First-principles data

Calculations on AuCu3-type LaSn<sub>3</sub> ((110) surface orientation, [001] transport direction, no grain boundaries, purely diffuse surface scattering) with r2SCAN + a Boltzmann size-effect model (remark: not checked against measurements; its bulk resistivity comes from a calculation that missed its lab check; the lattice has imaginary phonons at 295 K in one or more functionals) yield an electrical resistivity as a 5 nm thin film at 295 K of 37.0 micro-ohm cm, an electrical resistivity as a 10 nm thin film at 295 K of 31.7 micro-ohm cm and an electrical resistivity as a 20 nm thin film at 295 K of 29.1 micro-ohm cm.
With r2SCAN + a Boltzmann size-effect model, we obtain for tetragonal TiPt<sub>8</sub> (I4/mmm, No. 139) ((110) single crystal, in-plane transport perpendicular to [001], fully diffuse surface scattering (p = 0)) (remark: not checked against measurements; its bulk resistivity comes from a calculation that missed its lab check) an electrical resistivity as a 5 nm thin film at 295 K of 20.4 micro-ohm cm, an electrical resistivity as a 10 nm thin film at 295 K of 16.9 micro-ohm cm and an electrical resistivity as a 20 nm thin film at 295 K of 14.8 micro-ohm cm.
Calculations on epsilon-Au<sub>3</sub>In (upper face (111), I parallel to the (111) plane and ⊥ [10-1], single grain, diffuse surfaces (p = 0), lattice parameters with a less than b) with r2SCAN + a Boltzmann size-effect model (remark: not checked against measurements; its bulk resistivity comes from a calculation that missed its lab check) yield an electrical resistivity as a 5 nm thin film at 295 K of 20.8 micro-ohm cm, an electrical resistivity as a 10 nm thin film at 295 K of 16.3 micro-ohm cm and an electrical resistivity as a 20 nm thin film at 295 K of 13.9 micro-ohm cm.
With PBEsol + a Boltzmann size-effect model, we obtain for cubic Pd<sub>3</sub>In (Pm-3m, No. 221) (monocrystalline, zero surface specularity, mean over crystallographic orientations) (remark: not checked against measurements; its bulk resistivity comes from a calculation that missed its lab check) an electrical resistivity as a 5 nm thin film at 295 K of 20.5 micro-ohm cm, an electrical resistivity as a 10 nm thin film at 295 K of 15.7 micro-ohm cm, an electrical resistivity as a 20 nm thin film at 295 K of 13.0 micro-ohm cm and an electrical resistivity as a 50 nm thin film at 295 K of 11.4 micro-ohm cm.
With r2SCAN + a Boltzmann size-effect model, we obtain for tetragonal CaAg<sub>2</sub>Ge<sub>2</sub> (I4/mmm, No. 139) ((101) single crystal, in-plane transport perpendicular to [010], fully diffuse surface scattering (p = 0)) (remark: not checked against measurements; its bulk resistivity comes from a calculation that missed its lab check) an electrical resistivity as a 5 nm thin film at 295 K of 20.2 micro-ohm cm, an electrical resistivity as a 10 nm thin film at 295 K of 14.9 micro-ohm cm and an electrical resistivity as a 20 nm thin film at 295 K of 12.0 micro-ohm cm.
Calculations on hexagonal CaPt<sub>5</sub> (P6/mmm, No. 191) ((10-11) surface orientation, [-12-10] transport direction, no grain boundaries, purely diffuse surface scattering) with r2SCAN + a Boltzmann size-effect model (remark: not checked against measurements; its bulk resistivity comes from a calculation that missed its lab check) yield an electrical resistivity as a 5 nm thin film at 295 K of 33.4 micro-ohm cm, an electrical resistivity as a 10 nm thin film at 295 K of 27.0 micro-ohm cm and an electrical resistivity as a 20 nm thin film at 295 K of 23.6 micro-ohm cm.
With r2SCAN + a Boltzmann size-effect model, we obtain for η2-CuAl ((101) single crystal, in-plane transport perpendicular to [010], fully diffuse surface scattering (p = 0)) (remark: not checked against measurements; its bulk resistivity comes from a calculation that missed its lab check) an electrical resistivity as a 5 nm thin film at 295 K of 15.7 micro-ohm cm, an electrical resistivity as a 10 nm thin film at 295 K of 10.9 micro-ohm cm and an electrical resistivity as a 20 nm thin film at 295 K of 8.16 micro-ohm cm.
With r2SCAN + a Boltzmann size-effect model, we obtain for 4H-Ag (P63/mmc) ((0001) top surface, current in that plane and perpendicular to [11-20], single crystal with fully diffuse surfaces) an electrical resistivity as a 5 nm thin film at 295 K of 8.02 micro-ohm cm, an electrical resistivity as a 10 nm thin film at 295 K of 5.34 micro-ohm cm and an electrical resistivity as a 20 nm thin film at 295 K of 3.80 micro-ohm cm.
With r2SCAN + a Boltzmann size-effect model, we obtain for L12 Cu<sub>3</sub>Au ((001) surface orientation, [100] transport direction, no grain boundaries, purely diffuse surface scattering) (remark: not checked against measurements; its bulk resistivity comes from a calculation that missed its lab check) an electrical resistivity as a 5 nm thin film at 295 K of 9.14 micro-ohm cm, an electrical resistivity as a 10 nm thin film at 295 K of 6.66 micro-ohm cm and an electrical resistivity as a 20 nm thin film at 295 K of 5.05 micro-ohm cm.
Calculations on B20 PtAl ((001) surface orientation, [100] transport direction, no grain boundaries, purely diffuse surface scattering) with r2SCAN + a Boltzmann size-effect model (remark: not checked against measurements; its bulk resistivity comes from a calculation that missed its lab check; leaves out conduction by topological surface states) yield an electrical resistivity as a 5 nm thin film at 295 K of 65.5 micro-ohm cm, an electrical resistivity as a 10 nm thin film at 295 K of 45.4 micro-ohm cm and an electrical resistivity as a 20 nm thin film at 295 K of 34.1 micro-ohm cm.
With r2SCAN + a Boltzmann size-effect model, we obtain for Ta2Si (I4/mcm) ((100) top surface, current along [001], single crystal with fully diffuse surfaces) (remark: not checked against measurements; its bulk resistivity comes from a calculation that missed its lab check) an electrical resistivity as a 5 nm thin film at 295 K of 37.7 micro-ohm cm, an electrical resistivity as a 10 nm thin film at 295 K of 32.9 micro-ohm cm and an electrical resistivity as a 20 nm thin film at 295 K of 30.3 micro-ohm cm.
With r2SCAN + a Boltzmann size-effect model, we obtain for Li (Im-3m) ((110) top surface, current in that plane and perpendicular to [1-11], single crystal with fully diffuse surfaces) an electrical resistivity as a 5 nm thin film at 295 K of 18.9 micro-ohm cm, an electrical resistivity as a 10 nm thin film at 295 K of 14.7 micro-ohm cm and an electrical resistivity as a 20 nm thin film at 295 K of 12.3 micro-ohm cm.
With r2SCAN + a Boltzmann size-effect model, we obtain for L12 Mg3In (Pm-3m) ((111) top surface, current in that plane and perpendicular to [10-1], single crystal with fully diffuse surfaces) (remark: not checked against measurements; its bulk resistivity comes from a calculation that missed its lab check) an electrical resistivity as a 5 nm thin film at 295 K of 14.1 micro-ohm cm, an electrical resistivity as a 10 nm thin film at 295 K of 10.4 micro-ohm cm and an electrical resistivity as a 20 nm thin film at 295 K of 8.33 micro-ohm cm.
Calculations on tetragonal LiBi (P4/mmm, No. 123) (monocrystalline, zero surface specularity, mean over crystallographic orientations) with RPBE + a Boltzmann size-effect model (remark: not checked against measurements; its bulk resistivity comes from a calculation that missed its lab check) yield an electrical resistivity as a 5 nm thin film at 295 K of 26.3 micro-ohm cm, an electrical resistivity as a 10 nm thin film at 295 K of 20.0 micro-ohm cm, an electrical resistivity as a 20 nm thin film at 295 K of 16.9 micro-ohm cm and an electrical resistivity as a 50 nm thin film at 295 K of 15.2 micro-ohm cm.
With r2SCAN + a Boltzmann size-effect model, we obtain for ScCu2Si2 (I4/mmm) ((110) top surface, current in that plane and perpendicular to [1-10], single crystal with fully diffuse surfaces) (remark: not checked against measurements; its bulk resistivity comes from a calculation that missed its lab check) an electrical resistivity as a 5 nm thin film at 295 K of 27.9 micro-ohm cm, an electrical resistivity as a 10 nm thin film at 295 K of 19.7 micro-ohm cm and an electrical resistivity as a 20 nm thin film at 295 K of 15.1 micro-ohm cm.
Calculations on Ti<sub>2</sub>InC MAX phase (monocrystalline, zero surface specularity, mean over crystallographic orientations) with RPBE + a Boltzmann size-effect model (remark: not checked against measurements; its bulk resistivity comes from a calculation that missed its lab check) yield an electrical resistivity as a 5 nm thin film at 295 K of 60.2 micro-ohm cm, an electrical resistivity as a 10 nm thin film at 295 K of 42.0 micro-ohm cm, an electrical resistivity as a 20 nm thin film at 295 K of 32.0 micro-ohm cm and an electrical resistivity as a 50 nm thin film at 295 K of 25.6 micro-ohm cm.
With r2SCAN + a Boltzmann size-effect model, we obtain for orthorhombic LaPt (Cmcm, No. 63) ((101) surface orientation, [10-1] transport direction, no grain boundaries, purely diffuse surface scattering) (remark: not checked against measurements; its bulk resistivity comes from a calculation that missed its lab check) an electrical resistivity as a 5 nm thin film at 295 K of 28.6 micro-ohm cm, an electrical resistivity as a 10 nm thin film at 295 K of 22.4 micro-ohm cm and an electrical resistivity as a 20 nm thin film at 295 K of 19.2 micro-ohm cm.
With PBEsol + a Boltzmann size-effect model, we obtain for cubic ZrP (monocrystalline, zero surface specularity, mean over crystallographic orientations) (remark: not checked against measurements; its bulk resistivity comes from a calculation that missed its lab check) an electrical resistivity as a 5 nm thin film at 295 K of 32.5 micro-ohm cm, an electrical resistivity as a 10 nm thin film at 295 K of 27.4 micro-ohm cm, an electrical resistivity as a 20 nm thin film at 295 K of 25.0 micro-ohm cm and an electrical resistivity as a 50 nm thin film at 295 K of 23.7 micro-ohm cm.
Calculations on D011 Al<sub>3</sub>Ni (monocrystalline, zero surface specularity, mean over crystallographic orientations) with r2SCAN + a Boltzmann size-effect model (remark: not checked against measurements; its bulk resistivity comes from a calculation that missed its lab check) yield an electrical resistivity as a 5 nm thin film at 295 K of 29.2 micro-ohm cm, an electrical resistivity as a 10 nm thin film at 295 K of 21.8 micro-ohm cm, an electrical resistivity as a 20 nm thin film at 295 K of 17.7 micro-ohm cm and an electrical resistivity as a 50 nm thin film at 295 K of 15.2 micro-ohm cm.
Calculations on Ir (monocrystalline, zero surface specularity, mean over crystallographic orientations) with RPBE + a Boltzmann size-effect model yield an electrical resistivity as a 5 nm thin film at 295 K of 8.65 micro-ohm cm, an electrical resistivity as a 10 nm thin film at 295 K of 6.82 micro-ohm cm, an electrical resistivity as a 20 nm thin film at 295 K of 5.88 micro-ohm cm and an electrical resistivity as a 50 nm thin film at 295 K of 5.33 micro-ohm cm.
Calculations on CaCu5-type YCu<sub>5</sub> (monocrystalline, zero surface specularity, mean over crystallographic orientations) with RPBE + a Boltzmann size-effect model (remark: not checked against measurements; its bulk resistivity comes from a calculation that missed its lab check) yield an electrical resistivity as a 5 nm thin film at 295 K of 22.6 micro-ohm cm, an electrical resistivity as a 10 nm thin film at 295 K of 16.9 micro-ohm cm, an electrical resistivity as a 20 nm thin film at 295 K of 13.9 micro-ohm cm and an electrical resistivity as a 50 nm thin film at 295 K of 12.2 micro-ohm cm.
With r2SCAN + a Boltzmann size-effect model, we obtain for rhombohedral LaNi<sub>2</sub>Si (R-3m, No. 166) ((0001) surface orientation, [11-20] transport direction, no grain boundaries, purely diffuse surface scattering) (remark: not checked against measurements; its bulk resistivity comes from a calculation that missed its lab check) an electrical resistivity as a 5 nm thin film at 295 K of 16.7 micro-ohm cm, an electrical resistivity as a 10 nm thin film at 295 K of 14.4 micro-ohm cm and an electrical resistivity as a 20 nm thin film at 295 K of 13.2 micro-ohm cm.
Calculations on Ta3AlC2 (P63/mmc) ((11-20) top surface, current in that plane and perpendicular to [1-100], single crystal with fully diffuse surfaces) with r2SCAN + a Boltzmann size-effect model (remark: not checked against measurements; its bulk resistivity comes from a calculation that missed its lab check) yield an electrical resistivity as a 5 nm thin film at 295 K of 115 micro-ohm cm, an electrical resistivity as a 10 nm thin film at 295 K of 78.7 micro-ohm cm and an electrical resistivity as a 20 nm thin film at 295 K of 57.9 micro-ohm cm.
Calculations on CsCl-type LiAg (monocrystalline, zero surface specularity, mean over crystallographic orientations) with r2SCAN + a Boltzmann size-effect model (remark: not checked against measurements; its bulk resistivity comes from a calculation that missed its lab check) yield an electrical resistivity as a 5 nm thin film at 295 K of 17.3 micro-ohm cm, an electrical resistivity as a 10 nm thin film at 295 K of 12.6 micro-ohm cm, an electrical resistivity as a 20 nm thin film at 295 K of 10.1 micro-ohm cm and an electrical resistivity as a 50 nm thin film at 295 K of 8.47 micro-ohm cm.